{"compound": "tetragonal MgScPt₆", "space_group": "P4/mmm, no. 123", "method": "DFT (r2SCAN)", "volume per atom [Å³/atom]": 15.4}
{"compound": "tetragonal Nb₂RhCo", "space_group": "P4/mmm, no. 123", "system": "(110)-oriented surface, slab thickness = 5.9 Å", "method": "DFT (PBEsol)", "density of states N(E) averaged over approximately E_F ± 0.2 eV [states/eV per atom]": 1.216}
{"compound": "Zr₂Ge", "system": "(100) slab, ~10 Å thick, outermost Zr replaced by Ti", "method": "hybrid DFT (HSE06)", "remark": "doubtful", "vacuum work function [eV]": 3.77}
{"compound": "monoclinic Sc₈Ni₆InSn", "space_group": "P2/m, no. 10", "method": "HSEsol+SOC", "density of states N(E) averaged over approximately E_F ± 0.4 eV [states/eV per atom]": 0.467}
{"compound": "CaIr2O6", "space_group": "P-31m", "system": "(10-11) surface, 13.2 Å film", "method": "r²SCAN+D3(BJ)-ATM", "remark": "doubtful", "E_surf [J/m²]": 0.99}
{"compound": "orthorhombic Mo₃GaB₃", "space_group": "Imm2, no. 44", "method": "hybrid DFT (HSE06)", "density of states N(E) averaged over approximately E_F ± 0.4 eV [states/eV per atom]": 0.282}
{"compound": "orthorhombic Cd₂ZnSe₃", "space_group": "Imm2, no. 44", "method": "DFT (r2SCAN)", "volume per atom [Å³/atom]": 26.6}
{"compound": "monoclinic ordered BaVNiAs₁.₅P₀.₅", "space_group": "C2, no. 5", "method": "DFT (r2SCAN)", "density of states N(E) averaged over approximately E_F ± 0.4 eV [states/eV per atom]": 0.479, "spin polarization near the Fermi level [%]": 41.17, "largest atomic spin magnetic moment [Bohr magnetons]": 1.541, "ΔH_mix relative to BaVNiP₂ (I4̄m2) and BaVNiAs₂ (I4̄m2) [meV per atom]": 1.391}
{"compound": "rhombohedral Sr₂CuSi", "space_group": "R3m, no. 160", "method": "hybrid DFT (HSE06)", "density of states N(E) averaged over approximately E_F ± 0.4 eV [states/eV per atom]": 0.509}
{"compound": "tetragonal Nb₅Se₄", "space_group": "I4/m, no. 87", "system": "Y_{Nb} center (7-fold site), sublattice concentration 1/15", "method": "DFT (r2SCAN)", "density of states N(E) averaged over approximately E_F ± 0.4 eV [states/eV per atom]": 0.492}
{"compound": "tetragonal Mg₄CuZn", "space_group": "I422, no. 97", "system": "(100)-oriented surface, slab thickness = 6.5 Å", "method": "mBEEF", "remark": "doubtful: it includes the strain energy of another functional's geometry", "E_surf [J/m²]": 1.02}
{"compound": "triclinic SiO₂", "space_group": "P1, no. 1", "method": "DFT (r2SCAN)", "remark": "doubtful", "directionally averaged hole effective mass (harmonic mean) [m0]": 4.684}